Calculated properties

## Bi2MnZr4 (I4/mcm, No. 140)
r2SCAN meta-GGA results
V/N: 24 A^3/atom

## TiSn7O16 (Pmmm)
r2SCAN+rVV10 results
net spin moment: 0.0 Bohr magnetons per atom

## AgGe2Sb3 (Cc)
r2SCAN+rVV10 results
density: 5.82 g/cm3
energy relative to competing phases: 143 meV per atom
crystal binding energy relative to isolated atoms: 3.14 eV/atom
D(E_F): 0.09 per eV per atom

## cesium hexafluorohafnate(01-11) slab (P-3m1, No. 164)
r2SCAN+rVV10 results
specific surface energy: 0.3 J/m2

## Hf2MgN3 (P-3m1, No. 164)
r2SCAN meta-GGA results
bulk modulus K: 220 GPa

## YGe3 (Cmcm)
r2SCAN meta-GGA results
rigidity modulus: 57 GPa
Young's modulus (Y): 139 GPa

## orthorhombic barium orthosilicate
r2SCAN+rVV10, with faces that a learned potential relaxed and DFT didn't results
5 nm particle formation energy from slabs optimized with a machine learning potential rather than DFT: -3.218 eV/atom

## Mn2Fe (I4/mmm), (103) surface
r2SCAN meta-GGA results
meta-GGA (r2SCAN) adsorption energy for *F: -1.571 eV

## NH4PbCl3 (Pna21, No. 33), spin polarisation off
r2SCAN+rVV10 results
V/N: 16 A^3/atom

## Sc23MnY8O48 (P1, No. 1)
r2SCAN meta-GGA results
bulk modulus K: 173 GPa

## neodymium arsenate (P21/c, No. 14), V_O^0, O-rich
r2SCAN meta-GGA results
ΔE_f: 2.7 eV

## SrAg2GeTe4 (I222)
HSE06 hybrid DFT results
theoretical band gap: 0.0 eV

## Sn2Pb2P3 (R-3m, No. 166)
r2SCAN+rVV10 results
density: 7.30 g/cm3
crystal binding energy relative to isolated atoms: 3.42 eV/atom
D(E_F): 0.26 per eV per atom

## CuMnZr4 (P4/mcc, No. 124)
r2SCAN meta-GGA results
formation energy from the elements: -0.1 eV/atom

## Ba6Ge2O (P21/c, No. 14), H_i
a hydrogen-like model (on r2SCAN's band mass) results
remark: a hydrogen-like estimate
donor level below the CBM (HSE06): 0.01 eV
HSE06 trap depth of the deepest defect level, relative to the nearest band edge: 0.01 eV

## cubic NiP2 (Pa-3), (100) surface
RPBE results
RPBE adsorption energy of O: 0.36 eV
RPBE adsorption energy of C: 3.37 eV
DFT-RPBE ΔΔE_ads(C − O): 3.014 eV